DFT results

an O vacancy in amorphous In-Ga-Zn oxide (In:Ga:Zn = 1:3:6), 154-atom sample no. 1 by HSE06 + transition-state theory with r²SCAN prefactors (remark: a learned potential made the glass; not checked against measurements) => activation energy of the defect's diffusivity at charge +2, 100 to 400 °C 1.67 eV, log10 D0 (cm²/s), q = +2, 100–400 °C -0.5
shorted SrRuO3(001)/BaTiO3(001)/SrRuO3(001) MFM stack (tetragonal P4mm ferroelectric, SrO electrode termination), TiO2-terminated film of 17 cation planes under -2.2% biaxial strain, cubic perovskite SrRuO3 electrodes coherently strained to the film, sharp interfaces, monodomain by RPBE on r²SCAN+rVV10 geometries (remark: the same calculation in HSE06 missed its lab check; sensitive to spin; a band edge is near the Fermi level in r2SCAN+rVV10, so carriers may spill into the film) => n-type SBH (polarization away from the interface) 1.13 eV, EC − EF at the interface that the polarisation points towards -0.03 eV, Schottky barrier for holes ΦBp (P away from the contact) 0.81 eV, hole barrier height for polarization directed toward the interface 1.98 eV
theta-Al2O3 [C2/m], vacancy of Al next to a vacancy of O, charge 0, spin 1/2, on the Al site with 4 O at a mean 1.77 Å and the O site with 3 Al at a mean 1.83 Å, about Cs symmetry, nucleus: O with 2 Al at 1.89 Å, with the most spin by r²SCAN on HSE06 geometries => ¹⁷O quadrupole coupling constant -14.5 MHz, Voronoi atomic spin population ρ 0.851 electrons
unsupported (001) nanosheet comprising 8 cationic layers of orthorhombic Pbcn-Hf0.5Zr0.5O2, bare slab with cations ordered in alternating Hf and Zr planes, Miller indices for a 5.0 × 5.7 × 5.2 Å cell by r²SCAN+rVV10 (remark: not checked against measurements) => effective CN in cation plane 1, numbered from the surface inward and averaged over both faces 4.6, effective CN in cation plane 2, numbered from the surface inward and averaged over both faces 5.9, effective CN in cation plane 3, numbered from the surface inward and averaged over both faces 5.8, effective CN in cation plane 4, numbered from the surface inward and averaged over both faces 5.8
orthorhombic LuNiAl4 [#63], at the r2SCAN equilibrium geometry, lattice constants ordered a < c < b by r²SCAN+SOC => Sharvin conductance per unit area through the (111) plane 0.535 ×10¹⁵ S/m²
clean W(110), reaction [C2H6N]* + Hf(OtBu)4 → OtBu* + [C2H6N]Hf(OtBu)3 (Hf(OtBu)4 = tetrakis(tert-butoxo)hafnium) at a full inhibitor layer of bis(dimethylamino)dimethylsilane (bound by SiMe2(NMe2)2 → SiC4H12N* + C2H6N*; 1.3 per nm²), at a gas pressure of 10 Pa, in a 1.48 nm² simulation cell by transition-state theory on rev-vdW-DF2//r²SCAN+rVV10 (remark: not checked against measurements; from a constrained structure, not a true saddle; the final products' energy is unknown; with estimated vibrations) => lg(r_net / s⁻¹) per site, competing pathways excluded, T = 150 °C -50.7, lg(r_net / s⁻¹) per site, competing pathways excluded, T = 250 °C -42.4, lg(r_net / s⁻¹) per site, competing pathways excluded, T = 350 °C -36.8
MnP-type NiSi(010) / 4 atomic planes of hcp Ti(0001) / bcc W(110) junction, lowest layer named first, shared in-plane supercell holding 3:12:13 surface cells, peak strain 2.9%, angle between close-packed rows across the lower interface 13°, across the upper 0° by PBEsol + Landauer transport (remark: the same calculation in r2SCAN missed its lab check on sharp joins of pure metals; an idealized interface; its magnetic state is unsure) => spin-up specific resistance 8.55 fΩ m², RA_↓ 8.55 fΩ m²
interstitial O in a stack of amorphous ZrO2 between TiN(001) electrodes, 3.2 Å inside the electrode from interface 1, 8.6×10¹³ per cm² by r2SCAN (remark: one site in one model; not checked against measurements) => E^f at EF of the metal electrode, vs. O2 molecules 1.62 eV
an isolated pair of neutral Mo and Bi atoms, lowest electronic state found, head-on collision, by centre-of-mass energy by scalar-relativistic MP2 (remark: not checked against measurements; lacks spin-orbit coupling, which matters here) => r_min at 1 eV 2.136 Å, r_min at 3 eV 2.022 Å, r_min at 10 eV 1.822 Å, r_min at 30 eV 1.576 Å, r_min at 100 eV 1.272 Å
gas-phase dissociative ionization e⁻ + MgH(NHMe) → Mg(NHMe) + H⁺ + 2 e⁻ by ωB97M-V//ωB97X-D3(BJ) (remark: not checked against measurements) => thermochemical threshold at 0 K 16.54 eV
pyridine-loss channel leading to SnH2⁻ in gas-phase DEA to SnH2·py, py: pyridine by B2GP-PLYP-D3(BJ)//ωB97X-D3(BJ) (remark: not checked against measurements) => thermochemical threshold at 0 K -0.13 eV
aqueous-phase H3O⁺-promoted hydrolysis of the Si–N linkage in a Si(NHSiH3)(OSiH3)(OH)-NHSiH3 cluster representing silicon oxynitride, plus 3 explicit H2O, etchant conc. 1 M, proceeding associatively by ωB97M-V/SMD//B3LYP-D4 (remark: this method missed its lab check) => relative electronic energy of the pre-reactive complex (separated reactants set to zero) -44.0 kJ/mol, electronic energy change from the separated reactants to the first transition state (forming the Si-O bond) -32.1 kJ/mol, electronic energy of intermediate 1 (adduct) referenced to the infinitely separated reactants -55.6 kJ/mol, ΔE_elec of the H-transfer transition state TS2 vs. separated reactants -37.4 kJ/mol, INT2 (adduct) electronic energy relative to infinitely separated reactants -41.4 kJ/mol, electronic energy of the third transition state (hydrogen transfer) with respect to the separated reactants -33.2 kJ/mol
Pca2₁ HfO2 with Al on 3.12% and V on 3.12% of the cation sites, fully relaxed (zero stress), one Hf30AlVO64 SQS realization, single ferroelectric domain, Voigt axes 1 ∥ long lattice vector and 3 ∥ P counted from fluorite by HSE06 (remark: not checked against measurements) => piezoelectric coefficient e33 -1.63 C/m², piezoelectric coefficient e31 -2.96 C/m², piezoelectric coefficient e32 -1.60 C/m², piezoelectric coefficient e15 -0.67 C/m², piezoelectric coefficient e24 0.67 C/m²
unsupported 8-cation-layer (011) slab cleaved from ferroelectric o-HfO2 (Pca21), [001] polar axis, 1×2 in-plane supercell, 1 extra O²⁻ on the positive surface and 1 missing from the negative surface per 74 Å² by one-shot HSE06 on r²SCAN+rVV10 orbitals and geometries (remark: not checked against measurements; the k-mesh can miss a band edge) => electron affinity χ of the positively poled surface, referenced to the bulk conduction band minimum 0.91 eV, electron affinity from the bulk CBM at the negative polar surface 1.13 eV
clean Ru(0001), reaction C2H5S* + H2O → EtSH + OH* at a full inhibitor layer of ethanethiol (bound by EtSH → C2H5S* + ½ H2; 6.3 per nm²), A = 1.57 nm² per cell by optB88-vdW//r²SCAN+rVV10 (remark: r2SCAN+rVV10 missed its lab check on layers' densities and losses) => E(adsorbed products) − E(separated reactants) 0.72 eV, E(separated products) − E(separated reactants) 1.01 eV, gaseous product desorption energy 0.29 eV
otherwise H-terminated Si(001)-(2×1) with rebonded SB steps, reaction SiH2Cl2(g) → SiHCl2* + H* (dissociative adsorption) at two neighbouring rebonded atoms at a step's foot (bare Ge and bare Ge), A = 4.73 nm² per surface cell by rev-vdW-DF2//r²SCAN+rVV10 (remark: not checked against measurements) => E(product) − E(separated reactants) -2.00 eV
gaseous HfHF, name: fluorohydridohafnium by ωB97M-V//ωB97X-D3(BJ) (remark: spin-contaminated) => weight of Hf-centered 6s orbitals in the vertical-ionization hole orbital 53 %, weight of Hf-centered 5d orbitals in the vertical-ionization hole orbital 35 %, proportion of the orbital vacated on vertical ionisation lying outside the occupied shells of the free atoms 8 %, hole-orbital RMS radius (vertical ionisation) 1.7 Å
vacant O site in amorphous In–Zn oxide (In:Zn = 1:2), sample-averaged, EF = CBM, ½O2 reference by DD-PBE0 (remark: a learned potential made the glass; not checked against measurements) => sum of the lowest formation energy and the long-range migration barrier, charge +2 3.46 eV
clean Mo(110), C atom (in C2H6N; bonded to 3 H and N; one of 2 alike) of the adsorbed product of the step Hf(NMe2)4 → Hf(NMe2)3* + NMe2*, adsorbate coverage of 0.89 per nm² by RPBE ΔSCF on r²SCAN+rVV10 geometries (remark: not checked against measurements; the product may have lower forms) => C 1s XPS chemical shift vs. C bonded to 3 H and N in tetrakis(dimethylamido)hafnium vapor with the work function of the adsorbate-free surface added -1.07 eV
gas-phase dissociative ionization e⁻ + InMe(OiPr) → In(OiPr) + CH3⁺ + 2 e⁻ by B2GP-PLYP-D3(BJ)//ωB97X-D3(BJ) (remark: not checked against measurements) => thermochemical threshold at 0 K 10.31 eV
amorphous InGaZnO4 (cooled at 270 K/ps), In atom (neighbours O at 2.05, 2.13, 2.14, 2.15 and 2.27 Å; nearest metal Ga at 2.99 Å; 3.97 Å from the defect) at an O vacancy holding one H (charge 0; as H on metal; the missing O was bonded to 2 In and 1 Zn; nearest metals In at 1.8 Å, In at 2.0 Å, In at 2.6 Å, Ga at 3.2 Å and Ga at 3.3 Å) by HSE06 on r²SCAN geometries (remark: not checked against measurements; a learned potential made the glass; this method's Ga and In couplings were 30 to 70% too small in two measured radicals; the isotropic part lacks core polarization; this form is never the stable one in HSE06) => A_iso(¹¹⁵In) 523 MHz, principal value of A(¹¹⁵In) with the smallest magnitude 487 MHz, second-strongest principal hyperfine coupling to the indium-115 nucleus 489 MHz, principal value of A(¹¹⁵In) with the largest magnitude 593 MHz
gas-phase reaction BiH2(SMe) → BiH + MeSH by r²SCAN-D4//PBE0-D3(BJ) (remark: not checked against measurements; the products need a change of spin) => enthalpy of activation, ΔH‡, at T = 298 K for one step 106.6 kJ/mol
hydrolytic Si–O scission aided by H2SO4(aq) in the Si(OSiH3)2(CH3)-OSiH3 cluster representing a low-k SiCOH dielectric, 3 extra explicit H2O, [preassociated etchant] = 1 M, associative mechanism by LC-ωPBE-D3(BJ)/SMD//B3LYP-D4 (remark: this method missed its lab check; in ωB97M-V/SMD it lies below a neighboring minimum, so is no barrier from that side) => Gibbs free energy of the first transition state (Si-O bond formation and 2 H transfers) relative to the separated reactants at 25 °C 76.6 kJ/mol
wurtzite GaN [P63mc], interstitial Ge, in the lowest form on its migration path by PBEsol (remark: a rival form or path lies close; not checked against measurements) => relaxation volume of the defect with charge +2, electron chemical potential at the VBM 21.2 Å^3, relaxation volume of the defect with charge +2, electron chemical potential at the CBM 32.4 Å^3
gas-phase reaction MgCp2(PH3) → MgCp2 + PH3 by ωB97M(2)//PBE0-D3(BJ) (remark: not checked against measurements; a ligand is only loosely held) => BDE at 298 K 6.7 kJ/mol
amorphous TiO2 with 4.1 OH per nm², HfCl4 adsorbed, 1.46 nm² cell by ωB97M-V//r²SCAN+rVV10 (remark: not checked against measurements; one patch of a glass that a learned potential made) => energy change on adsorption of the intact molecule (negative if bound) -2.22 eV
vacancy-compensated Ga-doped Pca2₁ Hf0.5Zr0.5O2, Ga on 6.25% of cation sites and vacancies on 1.56% of O sites, +2% biaxially strained (111) film, disorder represented by a single Hf15Zr15Ga2O63 SQS, concerted polarization flip via Pbcm as the oxygens pass between cations from one side of their plane to the other by r²SCAN+rVV10 => mean anion displacement between the two polarization states, relative to the cations 0.801 Å, effective anion charge averaged over the switching path -2.02 e
cubic copper (Cu) [#225], (100) cleavage through a layer of substitutional Sn on Cu sites, tin sheet concentration 3.92/nm², equivalent to 1 in every 4 primitive planar cells, neutral supercell, split at an interlayer distance of 1.79 Å and then relaxed, Sn on the exposed face by r2SCAN => work function φ (of the face with Sn) 4.5 eV
zincblende boron monophosphide [#216], interstitial silicon, q = +2, n_def = 1 × 10²⁰ cm⁻³, no scattering by free carriers by r²SCAN + T-matrix and Boltzmann transport (remark: this method missed its lab check on dopants that give free carriers) => phononic thermal conductivity kph at 200 K 325 W/m·K, phononic thermal conductivity kph at 400 K 146 W/m·K, phononic thermal conductivity kph at 600 K 103 W/m·K
amorphous In-Ga-Zn-O (In:Ga:Zn = 1:1:4), O atom (neighbours Ga at 1.87 Å (which has 5 O), Zn at 2.00 Å (4 O), Zn at 2.04 Å (5 O), In at 2.32 Å (6 O)), melt-quench model no. 1, without defects, 1 eV smearing, energy calibration from the experimental ZnO peak position by r²SCAN with half a core hole (remark: such values missed their lab check; a learned potential made the glass) => O K-edge absorption threshold (taken at a cross-section of 0.25 Mb) 531.84 eV, spectral centroid Ec of the oxygen K-edge absorption in the range 528 to 548 eV 539.15 eV, O K-edge XAS peak position (1st of 3 peaks) 534.1 eV, O K-edge XAS peak position (peak 2 of 3) 536.9 eV, oxygen K-edge NEXAFS peak position (3rd peak out of 3) 539.8 eV
Si(111):H (1 H per top Si), etch step (*Si)GeH2(OH) → *Si(OH) + GeH2(g) (GeH2 leaving), simulation cell of 1.15 nm² by rev-vdW-DF2//r²SCAN+rVV10 (remark: r2SCAN+rVV10 missed its lab check on desorption) => reaction energy to separated products 1.48 eV
process SeO2Cl2(g) + e⁻ → SeO2Cl(g) + Cl⁺(g) + 2e⁻ by ωB97M-V//ωB97X-D3(BJ) (remark: not checked against measurements) => thermochemical threshold at 0 K 14.98 eV